Relaxed structures from a DFT study of interstitial H in amorphous In-W-Zn oxide (In:W:Zn = 3:1:2)

They can include metastable forms and reference structures, such as a clean host or a free molecule. Learned potentials proposed many of the starting structures, and made any amorphous part.

A periodic cell (HIn30O95W10Zn20, charge -1), relaxed in HSE06:
156
Lattice="12.6361 0 0 0 12.6361 0 0 0 12.6361" pbc="T T T"
O 0.704 11.743 0.01
O 3.075 7.045 0.067
O 1.11 9.069 0.054
O 4.154 11.355 0.288
Zn 11.858 0.734 0.448
O 9.634 5.593 0.402
In 4.869 6.074 0.393
W 12.401 10.146 0.383
In 2.49 12.634 0.562
O 10.075 1.625 0.679
O 11.089 8.902 0.661
O 4.399 4.08 0.871
O 10.972 11.644 0.948
O 6.064 9.023 0.968
In 8.823 12.179 1.027
Zn 11.641 5.7 1.117
In 9.111 8.906 1.141
O 3.939 1.406 1.157
O 0.837 1.535 1.246
O 6.852 5.82 1.206
O 1.166 5.568 1.422
In 0.999 3.538 1.684
O 6.564 12.001 1.685
O 6.297 2.339 1.901
O 3.319 9.262 1.935
W 4.463 2.803 2.098
Zn 2.549 7.119 2.09
In 5.077 10.544 2.095
O 11.64 3.765 2.28
Zn 7.106 4.126 2.255
O 0.07 10.153 2.305
O 4.523 6.695 2.52
O 9.091 10.527 2.525
In 6.452 7.748 2.63
O 8.513 7.707 2.63
O 2.218 12.068 2.589
In 10.063 2.323 2.702
O 8.781 0.691 2.817
Zn 0.684 0.579 2.904
O 2.809 3.257 2.918
O 11.181 6.482 2.857
O 8.786 4.071 3.115
In 10.96 11.112 3.201
In 6.774 0.76 3.296
Zn 12.149 8.038 3.309
In 1.973 9.996 3.324
Zn 9.181 6.136 3.413
O 11.531 0.395 3.544
O 5.398 3.997 3.487
O 1.439 7.885 3.542
O 6.248 9.605 3.701
O 4.667 1.421 3.866
O 4.326 11.124 4.023
Zn 7.959 10.521 4.084
In 11.491 4.742 4.186
In 4.955 5.805 4.432
In 3.016 0.104 4.484
O 1.329 1.501 4.516
O 0.811 4.91 4.546
O 6.713 6.833 4.534
O 11.287 9.373 4.453
O 10.696 2.785 4.761
O 6.837 11.952 4.872
In 2.124 3.406 5.024
O 1.71 11.063 5.047
O 7.447 2.096 5.08
Zn 1.639 6.588 5.149
O 9.794 5.474 5.158
In 5.519 2.809 5.325
Zn 8.861 3.557 5.264
O 3.217 5.362 5.391
W 5.331 10.272 5.444
O 9.468 10.897 5.381
In 11.935 1.285 5.482
O 4.291 8.867 5.679
Zn 7.313 7.658 6.143
O 5.749 4.702 6.157
O 9.423 8.136 6.205
H 0.179 8.737 6.225
O 6.946 9.6 6.186
W 10.402 9.582 6.186
O 3.652 2.777 6.32
In 7.621 0.415 6.46
O 11.842 12.204 6.537
O 4.813 11.46 6.623
O 2.666 0.314 6.712
O 0.499 2.619 6.717
O 12.284 9.296 6.811
O 11.968 5.027 6.998
In 2.67 8.049 7.036
In 1.027 11.232 6.98
O 5.657 1.359 7.127
Zn 10.082 5.601 7.07
O 9.42 1.094 7.214
O 8.764 4.106 7.271
In 3.96 4.798 7.408
Zn 7.077 4.956 7.558
W 3.985 0.99 7.709
O 1.882 4.624 7.892
O 10.182 10.165 7.895
Zn 10.368 12.195 7.876
W 0.264 3.889 7.965
O 7.198 6.904 7.967
O 2.312 9.843 8.058
O 3.84 6.735 8.204
Zn 7.128 9.974 8.188
O 7.46 11.864 8.159
Zn 9.369 2.643 8.405
O 5.409 9.164 8.481
O 10.458 6.612 8.68
O 3.359 2.359 8.76
O 11.397 2.825 8.77
O 5.595 4.599 8.797
O 0.401 11.629 8.956
O 4.149 12.503 9.044
Zn 8.675 7.268 9.233
In 5.439 7.204 9.391
O 0.381 7.84 9.556
In 4.383 10.447 9.647
O 1.07 2.893 9.676
O 12.284 4.978 9.717
O 8.074 9.095 9.75
In 1.032 9.862 9.771
O 7.941 2.235 9.873
O 9.862 12.066 9.89
In 7.738 0.035 10
W 11.705 6.809 10.134
Zn 11.855 12.274 10.262
In 6.338 3.833 10.491
O 8.432 5.705 10.484
In 9.823 10.012 10.475
W 2.905 2.78 10.592
W 11.984 3.108 10.718
O 10.492 7.974 10.749
O 2.716 10.232 10.826
O 6.151 11.312 10.777
O 4.674 2.645 10.929
O 10.297 3.566 11.035
O 4.959 8.624 11.036
O 11.918 1.332 11.127
O 11.839 10.36 11.096
O 2.636 4.404 11.246
O 5.957 5.934 11.24
O 2.355 1.443 11.554
In 6.809 9.404 11.619
O 12.266 6.385 11.845
In 8.804 2.357 11.889
O 7.727 0.54 12.066
O 0.16 3.702 12.171
O 7.502 3.916 12.242
Zn 1.573 5.836 12.168
W 8.1 5.854 12.24
O 8.03 7.675 12.296
O 8.647 10.361 12.288
In 3.401 9.167 12.461
Zn 5.863 12.331 12.495

A periodic cell (HIn30O95W10Zn20, charge -1), relaxed in r2SCAN:
156
Lattice="12.6361 0 0 0 12.6361 0 0 0 12.6361" pbc="T T T"
O 3.028 7.05 0.108
Zn 11.782 0.864 0.233
In 2.641 0.142 0.434
O 1.03 9.002 0.435
W 12.419 10.334 0.405
O 9.722 5.485 0.463
O 10.999 11.704 0.492
O 10.044 1.716 0.594
O 4.715 4.319 0.555
In 4.988 6.606 0.668
O 4.196 1.561 0.784
O 0.777 1.381 1.123
Zn 11.695 5.618 1.088
O 6.033 8.734 1.112
In 8.931 12.237 1.053
O 11.275 8.923 1.196
O 1.156 5.482 1.325
O 6.964 5.963 1.371
In 9.252 8.979 1.446
In 0.975 3.395 1.538
O 6.58 11.988 1.607
O 6.482 2.505 1.723
W 4.66 2.951 1.809
O 3.362 9.553 1.838
In 5.18 10.514 2.013
Zn 2.326 6.973 2.112
O 11.711 3.744 2.296
O 2.907 3.337 2.432
Zn 7.085 4.288 2.394
O 0.052 10.817 2.39
O 2.415 12.279 2.449
In 10.078 2.406 2.627
O 4.327 6.831 2.707
O 9.278 10.724 2.667
Zn 0.584 0.335 2.79
O 8.776 0.8 2.793
O 11.208 6.403 2.809
Zn 12.089 8.098 2.889
In 6.503 7.714 2.963
O 8.575 7.851 3.013
O 8.817 4.161 3.052
In 6.787 0.808 3.219
In 1.939 10.174 3.217
Zn 9.289 6.118 3.315
O 5.362 4.154 3.412
O 11.464 0.557 3.549
O 4.803 1.59 3.454
O 1.361 8.069 3.459
O 6.351 9.698 3.742
In 11.012 11.172 3.869
O 4.558 11.401 3.912
O 1.484 1.877 4.195
In 3.184 0.378 4.266
In 11.56 4.758 4.257
Zn 8.149 10.429 4.266
O 11.414 9.197 4.386
O 0.886 5.175 4.501
In 2.457 3.823 4.606
In 4.526 5.858 4.621
O 10.523 2.897 4.733
O 6.386 6.776 4.802
O 1.793 11.431 4.876
O 7.006 11.995 4.866
O 7.325 2.231 5.001
H 1.086 1.774 5.083
O 9.764 5.47 5.127
Zn 8.711 3.702 5.152
Zn 1.221 6.967 5.221
In 5.351 2.852 5.282
W 5.422 10.544 5.376
In 11.193 1.203 5.625
O 4.117 9.34 5.57
O 9.583 10.386 5.589
O 3.766 1.583 5.894
O 3.057 6.736 6.059
O 12.078 7.516 6.117
W 10.731 8.727 6.134
O 11.685 11.89 6.059
Zn 7.232 7.623 6.272
O 6.773 9.571 6.277
O 5.274 4.64 6.426
O 9.238 7.767 6.423
In 7.501 0.596 6.483
O 0.313 2.115 6.566
O 4.952 11.776 6.611
O 11.782 4.59 6.825
In 0.96 11.384 6.792
O 9.536 0.938 6.951
Zn 9.987 5.526 7.03
O 5.851 1.564 7.334
O 8.527 4.087 7.264
In 3.376 8.48 7.367
Zn 9.9 11.479 7.356
O 2.56 12.612 7.424
O 1.809 4.32 7.475
O 1.658 9.556 7.58
W 4.13 0.782 7.697
W 0.21 3.494 7.725
In 3.682 5.203 7.713
O 11.045 9.612 7.657
Zn 6.807 4.843 7.779
O 7.768 11.695 7.968
O 6.975 6.885 8.094
Zn 9.352 2.571 8.222
Zn 6.946 9.952 8.273
O 3.456 2.35 8.547
O 5.086 9.301 8.551
O 11.316 2.644 8.665
O 10.386 6.43 8.678
O 3.54 6.956 8.8
O 0.276 11.636 8.784
O 5.361 4.883 9.156
Zn 8.628 7.227 9.151
O 4.587 12.522 9.2
O 1.038 2.739 9.444
O 0.322 7.687 9.431
O 12.325 4.819 9.538
In 0.796 9.79 9.52
In 5.412 7.281 9.631
O 9.897 11.648 9.615
O 8.379 1.892 9.73
O 8.057 9.029 9.768
Zn 11.628 12.492 9.763
In 7.929 12.507 9.924
W 11.69 6.657 10.073
In 4.477 10.65 10.155
W 2.886 2.659 10.337
W 11.954 3.157 10.592
O 8.488 5.893 10.589
O 2.56 9.916 10.554
In 9.87 9.845 10.681
O 10.533 7.842 10.773
O 6.473 11.18 10.782
O 11.791 1.324 10.931
O 4.624 2.473 10.858
O 10.323 3.686 11.022
O 2.669 4.342 10.952
In 5.655 4.233 11.114
O 4.984 8.769 11.217
O 11.935 10.094 11.171
O 2.271 1.334 11.311
O 6.04 6.291 11.496
In 8.736 2.406 11.748
O 12.34 6.186 11.748
In 6.931 9.302 11.802
O 7.786 0.531 12.037
O 0.268 3.546 12.049
O 7.475 4.018 12.149
Zn 1.688 5.72 12.081
W 8.189 5.898 12.341
In 3.066 9.169 12.423
O 4.225 11.451 12.435
Zn 5.967 12.444 12.402
O 8.277 7.737 12.528
O 8.726 10.313 12.458
O 1.025 11.564 12.571

A periodic cell (HIn30O95W10Zn20, charge -1), relaxed in HSE06:
156
Lattice="12.6361 0 0 0 12.6361 0 0 0 12.6361" pbc="T T T"
O 3.034 7.062 0.119
Zn 11.777 0.874 0.228
In 2.634 0.13 0.441
O 9.695 5.479 0.448
O 1.036 9.042 0.445
W 12.419 10.348 0.402
O 10.995 11.708 0.493
O 10.041 1.735 0.598
O 4.707 4.315 0.562
In 4.985 6.591 0.672
O 4.143 1.588 0.786
O 0.767 1.391 1.139
Zn 11.686 5.608 1.073
O 6.025 8.738 1.12
In 8.938 12.241 1.053
O 11.274 8.942 1.187
O 1.147 5.474 1.306
O 6.954 5.952 1.353
In 9.258 8.981 1.44
In 0.965 3.398 1.514
O 6.552 11.99 1.618
O 6.443 2.506 1.722
W 4.631 2.95 1.805
O 3.366 9.59 1.844
In 5.189 10.507 2.046
Zn 2.326 6.963 2.11
O 11.71 3.731 2.296
O 2.888 3.357 2.427
Zn 7.071 4.28 2.383
O 0.05 10.825 2.382
O 2.415 12.29 2.459
In 10.058 2.416 2.624
O 4.331 6.829 2.702
O 9.275 10.73 2.651
Zn 0.589 0.356 2.81
O 8.749 0.819 2.769
O 11.211 6.396 2.793
Zn 12.089 8.096 2.875
In 6.504 7.725 2.957
O 8.566 7.838 2.974
O 8.798 4.151 3.063
In 6.768 0.815 3.218
In 1.923 10.183 3.206
Zn 9.297 6.116 3.319
O 4.782 1.595 3.432
O 5.344 4.161 3.406
O 1.364 8.074 3.443
O 11.463 0.536 3.579
O 6.356 9.698 3.752
In 11.009 11.167 3.846
O 4.569 11.398 3.94
O 1.513 1.866 4.24
In 11.561 4.747 4.232
In 3.188 0.36 4.286
Zn 8.148 10.46 4.255
O 11.418 9.208 4.365
O 0.875 5.168 4.501
In 2.45 3.835 4.59
In 4.533 5.871 4.614
O 10.531 2.884 4.72
O 6.382 6.788 4.788
O 1.794 11.409 4.875
O 7 12.007 4.87
O 7.284 2.225 5.021
H 1.112 1.785 5.125
O 9.791 5.458 5.118
In 5.327 2.875 5.239
Zn 8.719 3.686 5.159
Zn 1.225 6.966 5.209
W 5.436 10.545 5.393
O 9.613 10.412 5.546
In 11.201 1.205 5.634
O 4.155 9.333 5.591
O 3.854 1.54 5.897
O 3.069 6.742 6.045
O 12.08 7.551 6.101
W 10.734 8.742 6.105
O 11.707 11.918 6.114
Zn 7.233 7.632 6.267
O 6.794 9.585 6.277
O 5.271 4.638 6.416
O 9.249 7.787 6.367
In 7.485 0.594 6.494
O 0.309 2.15 6.573
O 4.974 11.749 6.633
O 11.808 4.61 6.847
In 0.978 11.379 6.805
O 9.52 0.954 6.926
Zn 9.999 5.514 7.025
O 8.529 4.086 7.259
Zn 9.912 11.489 7.33
O 5.865 1.498 7.432
In 3.389 8.481 7.367
O 2.573 12.621 7.371
O 1.819 4.329 7.507
O 1.687 9.558 7.593
O 11.02 9.619 7.623
W 4.136 0.769 7.715
W 0.22 3.514 7.737
In 3.689 5.212 7.691
Zn 6.804 4.847 7.775
O 7.806 11.693 7.974
O 6.979 6.89 8.094
Zn 9.349 2.563 8.228
Zn 6.953 9.96 8.286
O 3.436 2.314 8.56
O 5.094 9.292 8.564
O 11.324 2.662 8.661
O 10.384 6.434 8.676
O 3.566 6.955 8.775
O 0.307 11.604 8.808
O 5.356 4.882 9.151
Zn 8.628 7.234 9.162
O 4.514 12.474 9.204
O 0.312 7.689 9.423
O 1.028 2.75 9.452
O 12.311 4.822 9.543
In 0.831 9.774 9.533
In 5.415 7.28 9.628
O 8.391 1.868 9.744
O 9.909 11.634 9.657
O 8.063 9.032 9.788
Zn 11.653 12.449 9.792
In 7.957 12.491 9.932
W 11.688 6.662 10.059
In 4.48 10.628 10.17
W 2.875 2.66 10.342
W 11.94 3.15 10.582
O 8.466 5.896 10.597
O 2.576 9.876 10.576
In 9.871 9.838 10.702
O 4.608 2.494 10.85
O 10.537 7.842 10.755
O 6.479 11.18 10.777
O 11.789 1.326 10.917
O 10.316 3.667 11.007
O 2.65 4.332 10.952
In 5.653 4.233 11.103
O 5.004 8.762 11.221
O 11.938 10.088 11.185
O 2.27 1.355 11.326
O 6.019 6.281 11.494
O 12.334 6.199 11.725
In 8.729 2.398 11.75
In 6.936 9.296 11.804
O 7.808 0.512 12.045
O 0.233 3.543 12.039
O 7.469 4.011 12.128
Zn 1.688 5.736 12.071
W 8.171 5.896 12.337
In 3.083 9.172 12.446
O 4.209 11.459 12.415
Zn 5.98 12.41 12.398
O 8.265 7.725 12.533
O 8.719 10.298 12.466
O 1 11.589 12.57
